First-principles data

With PBE+D3(BJ), we obtain for the molybdenum tin sulfide Mo3SnS8 [Imm2] a volume of 18.6 Å³/atom.
Calculations on LaPdCdCu intermetallic [F-43m] with PBEsol yield a lattice constant a of 6.854 Å, a density of 8.691 g/cm³ and a mean distance to the nearest neighbour of 2.968 Å.
Calculations on the ytterbium aluminum antimonide YbAl2Sb2 [P-3m1] with PBEsol yield a density of states within about 0.2 eV of the Fermi level of 0.273 states/eV per atom.
Calculations on trigonal Se [P3_221] with HSE06@PBE yield a calculated band gap of 1.52 eV. Measurements on it find a band gap of 1.74 eV (hexagonal, 300 K, direct).
Calculations on a sheet of Bi2SSeTe with PBE yield a mean distance to the nearest neighbour of 2.917 Å, a height between the outermost atoms of 7.179 Å, a lattice constant a of 4.231 Å and a mean distance from the Bi site to its first shell of neighbours of 2.974 Å.
Calculations on the silver tantalum phosphide AgTaP2 [R-3m] with PBE yield a volume of 17.5 Å³/atom.
Calculations on rock-salt MgS [Fm-3m] with PBEsol yield a Poisson's ratio (Hill average) of 0.216, a longitudinal speed of sound in a polycrystal of 7.519 km/s, a transverse speed of sound in a polycrystal of 4.525 km/s and an elastic Debye temperature of 575.0 K.
With PET-OMat-S (machine-learned potential), we obtain for the hafnium chromium arsenide HfCrAs4 [Cm] (remark: without LO-TO splitting) a highest zone-center phonon of 284 cm-1.
Calculations on WSSe [P-6m2] (P-6m2 chemical order, 7% hetero-pairs) with PET-OMAD-S+D3(BJ) (machine-learned potential) yield a volume of 17.6 Å³/atom.
With rigid-ion Morse (force field), we obtain for MgZr2O5 [Cmcm] a lowest optical phonon at the zone centre (negative if imaginary) of 64.53 cm⁻¹.
Calculations on a sheet of PtSe2 with LDA yield an electron affinity of 4.56 eV.
Calculations on the niobium tungsten titanium oxide NbWTi2O8 [Pm] ((100)-plane biaxial strain: +2.4%) with PBEsol yield a lattice constant a of 4.610 Å, a lattice constant b of 2.961 Å, a lattice constant c of 9.728 Å, a density of 6.260 g/cm³, a mean distance to the nearest neighbour of 1.965 Å and a shortest distance from O to its first shell of neighbours of 1.917 Å.